Computed values

Formula  Space group  Case  measured  Method  Remark  E_surf [J m-2]
hcp Tc  P6_3/mmc, no. 194  (0001) surface plane, 8.8 Å thick  -  revPBE  doubtful: it includes the strain energy of another functional's geometry  2.05
Ti2CN  P4/mmm  (110) surface, 4.2 Å film  -  LDA  doubtful: it includes the strain energy of another functional's geometry  2.11
FeSi-type PtAl  -  (110) surface plane, 10.4 Å thick  -  PBEsol  doubtful: it includes the strain energy of another functional's geometry  1.99
GeSi2N4  P21/m  (010) surface, 4.5 Å film  -  PBEsol  -  2.74
ordered Ge0.5SiSn0.5C  Cm, no. 8  (010) surface plane, 5.2 Å thick  -  PBEsol  -  1.49
Nb2C  P-3m1  (10-10) surface, 10.9 Å film  -  LDA  doubtful: it includes the strain energy of another functional's geometry  3.44
CdHgS2  P3m1  (11-20) surface, 8.3 Å film  -  PBEsol  -  0.30
wurtzite GaAs  P63mc  (11-20) surface, 10.2 Å film  GaAs (F-43m): surface energy 0.76 J/m² (single crystal, (110) face, double cantilever beam)  r2SCAN+D4  doubtful: it includes the strain energy of another functional's geometry  0.75
zirconium cobalt hydride ZrCoH3  Cmcm, no. 63  (100) surface plane, 3.5 Å thick  -  PBE  -  1.51
niobium carbide NbC  F-43m, no. 216  (110) surface plane, 3.4 Å thick  NbC (Fm-3m): mean surface energy 2.35 J/m²  PW91  doubtful: it includes the strain energy of another functional's geometry  2.05
orthorhombic PdSi  -  (010) surface plane, 10.4 Å thick  -  PBE  doubtful: it includes the strain energy of another functional's geometry  1.44
SnGeO4  I41md  (110) surface, 4.6 Å film  -  PBEsol  -  1.06
Pd2Ni5  C2/m  (100) surface, 4.2 Å film  -  PET-OMat-S (machine-learned potential)  -  1.95
Ge1 Si1 W1  I4mm, no. 107  (100) surface plane, 8.2 Å thick  -  WC  doubtful: it includes the strain energy of another functional's geometry  2.53
gallium aluminum phosphide Ga2AlP3  P3m1, no. 156  (11-20) surface plane, 7.7 Å thick  -  PBE  doubtful: it includes the strain energy of another functional's geometry  0.82
hcp Ir  -  (10-10) surface plane, 11.8 Å thick  -  PET-OMat-S (machine-learned potential)  -  2.21